{"compound": "orthorhombic CsH2I", "space_group": "Pmmn", "method": "DFT-PBEsol", "min. optical phonon freq. at Γ (imag. as negative) [cm-1]": -156.9, "mean electronic dielectric constant ε∞": 2.951, "polarization-averaged long-wavelength refractive index": 1.718}
{"compound": "hexagonal WNbS4 (tungsten niobium sulfide)", "space_group": "P-6m2", "method": "rVV10", "min. optical phonon freq. at Γ (imag. as negative) [cm-1]": 23.34}
{"compound": "tetragonal PbSi5C6", "space_group": "P-4m2", "method": "PET-OMat-S (machine-learned potential)", "min. optical phonon freq. at Γ (imag. as negative) [cm-1]": 96.18, "isotropic average of the lattice thermal conductivity tensor at room temperature [W/(m K)]": 110.1, "κL perpendicular to c at room temperature [W/(m K)]": 150.5, "κL along the c axis at room temperature [W/(m K)]": 29.30, "directionally averaged lattice thermal conductivity at room temperature without isotope scattering [W/(m K)]": 119.9}
{"compound": "orthorhombic TiTaNb6 intermetallic", "space_group": "Amm2", "method": "hybrid DFT (HSE06)", "min. optical phonon freq. at Γ (imag. as negative) [cm-1]": 80.49}
{"compound": "monoclinic Rh2Fe2Ba2As3P", "space_group": "C2", "method": "DFT-PBEsol", "min. optical phonon freq. at Γ (imag. as negative) [cm-1]": 78.43}
{"compound": "monoclinic divanadium pentasulfide", "space_group": "C2/c", "system": "in the Ta2S5 lattice", "method": "PET-OMat-S (machine-learned potential)", "min. optical phonon freq. at Γ (imag. as negative) [cm-1]": 38.54}
{"compound": "rhombohedral SrAg2Al intermetallic", "space_group": "R-3m", "method": "PET-MAD-S 1.6 (machine-learned potential)", "min. optical phonon freq. at Γ (imag. as negative) [cm-1]": 86.03}
{"compound": "cubic YK2O6Br", "space_group": "Fm-3m", "method": "r2SCAN+D3(BJ)-ATM", "min. optical phonon freq. at Γ (imag. as negative) [cm-1]": 136.4, "mean electronic dielectric constant ε∞": 3.814, "polarization-averaged long-wavelength refractive index": 1.953, "optical anisotropy Δn (ne − no)": 0.000}
{"compound": "tetragonal CdHg2ZnTe4 (cadmium mercury zinc telluride)", "space_group": "P-4m2", "system": "+2% (110) biaxial strain, out-of-plane dimension fixed", "method": "DFT (r2SCAN)", "min. optical phonon freq. at Γ (imag. as negative) [cm-1]": 22.92}
{"compound": "trigonal Zr2HfS2Se4", "space_group": "P3m1", "system": "+1.5% (0001) biaxial strain, out-of-plane dimension fixed", "method": "PET-OMAD-S+D3(BJ) (machine-learned potential)", "min. optical phonon freq. at Γ (imag. as negative) [cm-1]": 28.15}
{"compound": "D019 GaTi3", "method": "DFT (r2SCAN)", "min. optical phonon freq. at Γ (imag. as negative) [cm-1]": 142.3}
{"compound": "hexagonal phosphorus trichloride", "space_group": "P63", "method": "rVV10", "min. optical phonon freq. at Γ (imag. as negative) [cm-1]": 51.40}
{"compound": "CuBC4N4", "space_group": "P-43m", "method": "DFT-PBEsol", "min. optical phonon freq. at Γ (imag. as negative) [cm-1]": 89.28, "mean electronic dielectric constant ε∞": 3.265, "polarization-averaged long-wavelength refractive index": 1.807, "optical anisotropy Δn (ne − no)": 0.000}
{"compound": "monoclinic tungsten diphosphide", "space_group": "C2/m", "system": "+1.5% axial strain in the [100] direction", "method": "DFT-PBEsol", "min. optical phonon freq. at Γ (imag. as negative) [cm-1]": 133.2}
{"compound": "rhombohedral Cd4HgSeTe4", "space_group": "R3m", "system": "under biaxial strain of +1.5% in the (0001) plane", "method": "DFT-PBEsol", "min. optical phonon freq. at Γ (imag. as negative) [cm-1]": 18.43}
{"compound": "orthorhombic BaSrAg4 intermetallic", "space_group": "Immm", "method": "DFT (r2SCAN)", "min. optical phonon freq. at Γ (imag. as negative) [cm-1]": 17.09}